First-principles data

When the reaction Zr(C2H5)2* + F* + C2H6(g) → Zr(C2H5)3* + HF(g) at a top Zr atom (originally bonded to 6 F) on β-ZrF4(-111) (1.80 nm² cell) is calculated with HSE06-D3(BJ)//r2SCAN+rVV10 (remark: not checked against measurements), the ligand uptake energy (negative = exothermic) is 3.05 eV.
We ran PBE0-D3(BJ)/SMD//B3LYP-D4 on the aqueous cleavage of the Si-O bond of Si(OH)3-OGe(OH)3 (a cluster model of SiGe's oxide) by HF with H3PO4 (3 additional explicit water molecules, 1 M preassociated etchant, associative pathway) (remark: this method missed its lab check) and found that its ΔGPC relative to isolated reactants (T = 25 °C) is -14.0 kJ/mol.
When an ordered monolayer of the alkyne C20H38 (R-C≡CH → RCC* + ½ H2, R = octadecyl) on bare Co(0001) surface (Γ = 5.44 molecules nm⁻², 2/cell) is calculated with rev-vdW-DF2 (remark: not checked against measurements), the reaction energy per molecule relative to the uncoated surface and gas-phase molecules (negative = favorable) is -3.34 eV, the monolayer formation energy per unit area from the uncoated surface and the gas (negative if favourable) is -18.2 eV/nm² and the work function of the surface without the monolayer is 5.23 eV.
When gaseous BF2(NH2) (name: aminodifluoroborane) is calculated with binary-encounter-Bethe (BEB) theory on G0W0 levels//ωB97X-D3(BJ) (remark: not checked against measurements), the total electron ionization cross section at 12 eV is 0.0266 Å², the total electron ionization cross section at 15 eV is 0.252 Å², the total electron ionization cross section at 20 eV is 1.10 Å², the total electron ionization cross section at 30 eV is 3.08 Å², the total electron ionization cross section at 50 eV is 5.17 Å² and the total electron ionization cross section at 70 eV is 5.98 Å².
When the dissociation of adsorbed MoO₂Br₂ into adsorbed MoOBr₂ and O on Br-covered, Si-terminated tetragonal MoSi₂(112) (6.5 Br nm⁻²) (1.24 nm² surface supercell) is calculated with RPBE//rev-vdW-DF2 (remark: the surface itself rearranges; it may split as it lands; the layer has a lower arrangement that the search missed; the saddle has no imaginary mode on a rigid slab; the reactant is unbound in this method, so this means little), the intrinsic activation energy of the surface step, from the adsorbed reactant is 1.02 eV.
When the Y_Al–Hᵢ center in sapphire (Al₂O₃) (charge 0, spin 1/2, about C1 symmetry, nucleus: Y with 6 O at 2.06 to 2.29 Å, part of the defect, 2.78 Å from the atom with the most spin) is calculated with DD-PBE0 on HSE06 geometries (remark: this charge is never the stable one; the isotropic part lacks core polarization), the ⁸⁹Y isotropic hyperfine coupling constant is 2.25 MHz and the ⁸⁹Y uniaxial hyperfine constant (A∥ − a_iso)/2 is 0.08 MHz.
When EtSH adsorbed on GaN(0001), with three F for every four top Ga atoms (coverage 0.95 per nm², intact) is calculated with RPBE-D3//r2SCAN+rVV10 (remark: not checked against measurements; the slab has an unscreened polarization field; a bond of the surface opens), the E_slab+ads − E_slab − E_ads,free is -1.78 eV.
When an ordered alloy with Ir on 1 of 8 Ti sites in TiN (space group Fm-3m) (neutral Ti7IrN8 cell of symmetry Fm-3m, in tension along [100], other stresses relaxed) is calculated with RPBE, the σ_true at 10% tensile strain is 10.2 GPa, the σ_true at 12.5% tensile strain is 13.6 GPa, the σ_true at 15% tensile strain is 16.5 GPa, the σ_true at 17.5% tensile strain is 18.5 GPa, the σ_true at 20% tensile strain is 19.6 GPa and the σ_true at 22.5% tensile strain is 19.8 GPa.